First-principles data

compound  symmetry  functional  result  observed
InGaZnO₄  R3m  GAM  calculated largest eigenvalue gap in the neighborhood of the Fermi level 1.365 eV; calculated occupied-unoccupied gap 1.365 eV  InGaZnO4 (R-3m): band gap 3.5 eV (single crystal)
LaCuIn₃  Fmm2  r²SCAN  bulk modulus K 69 GPa  -